Simulation summary

formula	symmetry	expt.	method	elastic constant C13 [GPa]	elastic constant C33 [GPa]	elastic constant C44 [GPa]	Poisson's ratio (Hill average)	longitudinal speed of sound in a polycrystal [km/s]	transverse speed of sound in a polycrystal [km/s]
D022 TiAl3	I4/mmm	C13 45.5 GPa (tetragonal, single crystal), C33 217.5 GPa (tetragonal, single crystal), C44 92 GPa (tetragonal, single crystal), Poisson's ratio 0.18	DFT-PBEsol	48.67	226.9	97.96	0.176	8.260	5.178